DFT results

According to r²SCAN+rVV10, NbIBr3 in Immm has a density-of-states mass of conduction electrons of 3.2 m_0, a Nc at 300 K of 1.5e+20 per cm³, a ΔE to next CB of 0.28 eV, a hole effective mass mp* of 5.1 m_0, a m*_DOS,h of 13 m_0 and a Nv at 300 K of 1.1e+21 per cm³.
At the r2SCAN meta-GGA level, HgMnS2 in R-3m shows a density-of-states mass of conduction electrons of 3.9 m_0, a Nc at 300 K of 1.9e+20 per cm³, a spacing of the two lowest conduction bands in the spin channel of the CBM of 0.27 eV, a hole effective mass mp* of 0.38 m_0, a m*_DOS,h of 2.5 m_0 and a Nv at 300 K of 1e+20 per cm³.
According to r2SCAN meta-GGA, Cd2(AsO4)F in C2/c has a density-of-states mass of conduction electrons of 0.33 m_0, a Nc at 300 K of 4.8e+18 per cm³, a ΔE to next CB of 2.27 eV, a hole effective mass mp* of 3.3 m_0, a m*_DOS,h of 4.8 m_0 and a Nv at 300 K of 2.7e+20 per cm³.
At the r²SCAN+rVV10 level, C9H11MnN9O2 in C2/c shows a density-of-states mass of conduction electrons of 10 m_0, a Nc at 300 K of 8.4e+20 per cm³, a spacing of the two lowest conduction bands in the spin channel of the CBM of 0.00 eV, an energy distance to the bottom of the conduction band of opposite spin of 0.09 eV, a hole effective mass mp* of 25 m_0 and a m*_DOS,h of 8.8 m_0.
According to r²SCAN+rVV10, Au2InAsSe4 in P1 has a density-of-states mass of conduction electrons of 0.86 m_0, a Nc at 300 K of 2e+19 per cm³, a ΔE to next CB of 0.84 eV, a hole effective mass mp* of 0.92 m_0, a m*_DOS,h of 1.6 m_0 and a Nv at 300 K of 5.1e+19 per cm³.
At the r²SCAN+rVV10 level, AgIn4AlTe8 in P-42m shows a density-of-states mass of conduction electrons of 0.19 m_0, a Nc at 300 K of 2e+18 per cm³, a ΔE to next CB of 0.00 eV, a hole effective mass mp* of 0.98 m_0, a m*_DOS,h of 4.4 m_0 and a Nv at 300 K of 2.3e+20 per cm³.
At the r²SCAN+rVV10 level, Tl2SrNpS4 in P2/m shows a density-of-states mass of conduction electrons of 3.3 m_0, a Nc at 300 K of 1.5e+20 per cm³, a spacing of the two lowest conduction bands in the spin channel of the CBM of 0.00 eV, a hole effective mass mp* of 0.58 m_0, a m*_DOS,h of 0.61 m_0 and a Nv at 300 K of 1.2e+19 per cm³.
At the r²SCAN+rVV10 level, NbCl4 in C2/m shows a density-of-states mass of conduction electrons of 3.0 m_0, a Nc at 300 K of 1.3e+20 per cm³, a ΔE to next CB of 0.36 eV, a m*_DOS,h of 28 m_0, a Nv at 300 K of 3.7e+21 per cm³ and a splitting of the top two valence bands of 0.98 eV.
According to r2SCAN meta-GGA, Tl5YF8 in I-4 has a density-of-states mass of conduction electrons of 3.9 m_0, a Nc at 300 K of 1.9e+20 per cm³, a ΔE to next CB of 0.23 eV, a hole effective mass mp* of 1.4 m_0, a m*_DOS,h of 1.4 m_0 and a Nv at 300 K of 4.1e+19 per cm³.
At the r2SCAN meta-GGA level, KMgCoH6 in P312 shows a density-of-states mass of conduction electrons of 4.0 m_0, a Nc at 300 K of 2e+20 per cm³, a ΔE to next CB of 1.11 eV, a hole effective mass mp* of 44 m_0, a m*_DOS,h of 36 m_0 and a Nv at 300 K of 5.3e+21 per cm³.
According to r2SCAN meta-GGA, InGeF7 in P2_1 has a density-of-states mass of conduction electrons of 0.45 m_0, a Nc at 300 K of 7.5e+18 per cm³, a ΔE to next CB of 2.71 eV, a hole effective mass mp* of 11 m_0, a m*_DOS,h of 9.5 m_0 and a Nv at 300 K of 7.4e+20 per cm³.
According to r2SCAN meta-GGA, BiGaRuO6 in P4_2nm has a density-of-states mass of conduction electrons of 0.45 m_0, a Nc at 300 K of 7.6e+18 per cm³, a spacing of the two lowest conduction bands in the spin channel of the CBM of 0.00 eV, a hole effective mass mp* of 1.4 m_0, a m*_DOS,h of 5.2 m_0 and a Nv at 300 K of 3e+20 per cm³.
At the r2SCAN meta-GGA level, Li4Ba3As4 in Immm shows a density-of-states mass of conduction electrons of 1.4 m_0, a Nc at 300 K of 4.2e+19 per cm³, a ΔE to next CB of 1.00 eV, a hole effective mass mp* of 0.43 m_0, a m*_DOS,h of 0.67 m_0 and a Nv at 300 K of 1.4e+19 per cm³.
At the r²SCAN+U+rVV10 level, K2CaMnCl6 in R-3 shows a density-of-states mass of conduction electrons of 5.5 m_0, a Nc at 300 K of 3.2e+20 per cm³, a spacing of the two lowest conduction bands in the spin channel of the CBM of 0.03 eV, a m*_DOS,h of 31 m_0, a Nv at 300 K of 4.4e+21 per cm³ and an energy separation to the next valence band of the same spin of 0.00 eV.
According to r2SCAN meta-GGA, La2ScCrSe6 in P21/c has a density-of-states mass of conduction electrons of 0.57 m_0, a Nc at 300 K of 1.1e+19 per cm³, a spacing of the two lowest conduction bands in the spin channel of the CBM of 0.03 eV, an energy distance to the bottom of the conduction band of opposite spin of 0.77 eV, a hole effective mass mp* of 0.51 m_0 and a m*_DOS,h of 0.47 m_0.
At the r2SCAN meta-GGA level, LiRa2AtO6 in Fm-3m shows a density-of-states mass of conduction electrons of 0.51 m_0, a Nc at 300 K of 9.2e+18 per cm³, a ΔE to next CB of 4.61 eV, a hole effective mass mp* of 2.8 m_0, a m*_DOS,h of 11 m_0 and a Nv at 300 K of 9.2e+20 per cm³.
According to r2SCAN meta-GGA, Pb2CoPuO8 in P2/m has a density-of-states mass of conduction electrons of 0.94 m_0, a Nc at 300 K of 2.3e+19 per cm³, a spacing of the two lowest conduction bands in the spin channel of the CBM of 0.34 eV, a hole effective mass mp* of 5.0 m_0, a m*_DOS,h of 7.1 m_0 and a Nv at 300 K of 4.7e+20 per cm³.
According to r2SCAN meta-GGA, Sr4Th3ZrN8 in R-3m has a density-of-states mass of conduction electrons of 0.76 m_0, a Nc at 300 K of 1.7e+19 per cm³, a ΔE to next CB of 0.00 eV, a hole effective mass mp* of 0.70 m_0, a m*_DOS,h of 1.3 m_0 and a Nv at 300 K of 3.6e+19 per cm³.
According to r2SCAN meta-GGA, In2O(AsO4) in P-1 has a density-of-states mass of conduction electrons of 1.0 m_0, a Nc at 300 K of 2.6e+19 per cm³, a ΔE to next CB of 1.79 eV, a hole effective mass mp* of 3.0 m_0, a m*_DOS,h of 6.1 m_0 and a Nv at 300 K of 3.7e+20 per cm³.
At the r2SCAN meta-GGA level, Ca2MoN3 in P-1 shows a density-of-states mass of conduction electrons of 1.6 m_0, a Nc at 300 K of 5.1e+19 per cm³, a ΔE to next CB of 0.57 eV, a hole effective mass mp* of 2.0 m_0, a m*_DOS,h of 3.1 m_0 and a Nv at 300 K of 1.4e+20 per cm³.
At the r²SCAN+rVV10 level, C9H9ClN2O2 in P-1 shows a density-of-states mass of conduction electrons of 5.4 m_0, a Nc at 300 K of 3.1e+20 per cm³, a ΔE to next CB of 0.05 eV, a hole effective mass mp* of 3.6 m_0, a m*_DOS,h of 4.3 m_0 and a Nv at 300 K of 2.2e+20 per cm³.
According to r2SCAN meta-GGA, Na2ErPuO6 in R-3 has a density-of-states mass of conduction electrons of 9.9 m_0, a Nc at 300 K of 7.8e+20 per cm³, a spacing of the two lowest conduction bands in the spin channel of the CBM of 0.00 eV, a hole effective mass mp* of 3.2 m_0, a m*_DOS,h of 9.4 m_0 and a Nv at 300 K of 7.3e+20 per cm³.
At the r²SCAN+rVV10 level, C12H10Br2N2 in P2_1/c shows a density-of-states mass of conduction electrons of 2.3 m_0, a Nc at 300 K of 8.9e+19 per cm³, a ΔE to next CB of 0.00 eV, a hole effective mass mp* of 4.8 m_0, a m*_DOS,h of 4.0 m_0 and a Nv at 300 K of 2e+20 per cm³.
At the r²SCAN+rVV10 level, TlLaTeSe in R3m shows a density-of-states mass of conduction electrons of 2.9 m_0, a Nc at 300 K of 1.2e+20 per cm³, a ΔE to next CB of 0.39 eV, a hole effective mass mp* of 0.33 m_0, a m*_DOS,h of 0.33 m_0 and a Nv at 300 K of 4.7e+18 per cm³.